1. Ge (Fd-3m) with Tl on 3.12% of the Ge sites (1.4×10²¹ cm⁻³), periodic array of neutral dopants, at the undoped r2SCAN lattice, no spin-orbit coupling, conduction band edge taken at L: r2SCAN meta-GGA (remark: the same calculation in HSE06 missed its lab check) rise of the absorption edge (undoped host with as many holes in rigid bands) 0.923 eV, optical effective mass (undoped host with as many holes in rigid bands) 0.316 m_e, unscreened plasma energy (undoped host with as many holes in rigid bands) 2.44 eV
2. Zn-Ta co-doped wurtzite AlN with 16.7% Zn and 8.33% Ta on the cation sites, no applied stress, one SQS realization with cell contents Al36Zn8Ta4N48: DFT (PBEsol) (remark: the same calculation in r2SCAN+rVV10 missed its lab check) electromechanical coupling kt² 8.0 %
3. aqueous half-reaction [Co(C6H5N3)(H2O)5]³⁺ + e⁻ ⇌ [Co(C6H5N3)(H2O)5]²⁺, ligand, in any protonation state: benzotriazole: r2SCAN-D4/SMD//B3LYP-D4 with 12 explicit outer waters (remark: the method's mean absolute error on like measurements is 0.30 V) standard reduction potential vs SHE 0.99 V
4. gas-phase dissociation InF3(NCMe)⁺ → InF2(NCMe)⁺ + F, NCMe: acetonitrile: ωB97M-V//ωB97X-D3(BJ) (remark: not checked against measurements) dissociation energy at 0 K 0.58 eV